Calculated properties

Within MACE-MPA-0 (machine-learned potential), VCo2 in Immm is found to have a B_0 of 216 GPa.

Within MACE-MPA-0 (machine-learned potential), Ti4CuZn in P4/mmm is found to have a B_0 of 124 GPa.

Within PBEsol, PtPd2In in P4/mmm is found to have a B_0 of 191 GPa.

TaAs2 in C2/m was studied in PET-OMAD-S (machine-learned potential), where its B_0 equals 135 GPa.

Within WC, Na2MgH4 in I4/mmm is found to have a B_0 of 32 GPa.

NaIrSSe in R3m was studied in PBEsol, where its B_0 equals 68 GPa.

Within PBEsol, Ga7Sn3 in C2/m is found to have a B_0 of 55 GPa.

Within HSE12s, RhCu5 in Cmmm is found to have a B_0 of 138 GPa.

BaAgI5Br in P1 was studied in r2SCAN, where its B_0 equals 9 GPa.

Y2CuAg in Amm2 was studied in PET-OMat-S (machine-learned potential), where its B_0 equals 63 GPa.

Al2In2GaN5 in R-3m was studied in MACE-MPA-0 (machine-learned potential), where its B_0 equals 207 GPa.

Within vdW-DF3-opt1, MgCaTe2 in P4/mmm is found to have a B_0 of 45 GPa.

MgBe2Se3 in Cc was studied in PET-OMAD-S (machine-learned potential), where its B_0 equals 64 GPa.

SrCaAuP in F-43m was studied in MACE-MPA-0 (machine-learned potential), where its B_0 equals 41 GPa.

YHf2Rh3 in P4/mmm was studied in PBEsol, where its B_0 equals 150 GPa.

Be3HgS3Se in R3m was studied in PBEsol, where its B_0 equals 78 GPa.